r²SCAN+rVV10 predicts that the reaction CoCp2 → Co(C5H5)* + C5H5* (CoCp2 = bis(cyclopentadienyl)cobalt) at a full inhibitor layer of butanethiol (bound by BuSH → C4H9S* + ½ H2; 5.7 per nm²), less one molecule per cell, on clean (0001) surface of ruthenium (in-plane cell area 1.57 nm²) (remark: not checked against measurements; from a constrained structure, not a true saddle; the true top may be higher) has an apparent activation energy relative to the separated reactants of 0.88 eV, an Ea from the adsorbed state of 1.41 eV and an increase in TS energy caused by the inhibitor, relative to the uninhibited surface, each at its best site of 2.43 eV.

rev-vdW-DF2//r²SCAN+rVV10 predicts that the reaction [C5H7O2]* + Ru(chd)(CO)3 → [C5H7O2]Ru(chd)(CO)2* + CO (Ru(chd)(CO)3 = tricarbonyl(1,3-cyclohexadiene)ruthenium) at a full inhibitor layer of acetylacetone (enol) (bound by Hacac → C5H7O2* + ½ H2; 2.7 per nm²) on clean (111) surface of copper (in-plane cell area 1.48 nm²) (remark: not checked against measurements; a structure isn't fully relaxed; from a constrained structure, not a true saddle) has an apparent activation energy relative to the separated reactants of 1.86 eV and an Ea from the adsorbed state of 2.01 eV.

optB88-vdW//r²SCAN+rVV10 predicts that the reaction Hf(MeCp)2Me(OMe) → Hf(MeCp)2(OMe)* + Me* (Hf(MeCp)2Me(OMe) = methoxo(methyl)bis(methylcyclopentadienyl)hafnium) at a full inhibitor layer of butanethiol (bound by BuSH → C4H9S* + ½ H2; 6.1 per nm²) on bare W(110) (1.48 nm² cell) (remark: not checked against measurements; from a constrained structure, not a true saddle) has an apparent activation energy relative to the separated reactants of 7.01 eV, an Ea from the adsorbed state of 7.77 eV and an increase in TS energy caused by the inhibitor, relative to the uninhibited surface, each at its best site of 9.43 eV.

HSE06-D3(BJ)//r²SCAN+rVV10 predicts that the reaction O-H* + Ru(tmm)(CO)3 → O-Ru(CO)3(tmm·H)* (Ru(tmm)(CO)3 = tricarbonyl(trimethylenemethane)ruthenium) at a full inhibitor layer of 3-hexyne (bound by hexyne + H* → C6H11*; 2.8 per nm²) on wurtzite CoO(0001) with 5.7 bridging OH per nm² (a model of cobalt's native oxide) (1.40 nm² cell) (remark: not checked against measurements; from a constrained structure, not a true saddle) has an apparent activation energy relative to the separated reactants of 3.39 eV, an Ea from the adsorbed state of 3.76 eV and an increase in TS energy caused by the inhibitor, relative to the uninhibited surface, each at its best site of 3.02 eV.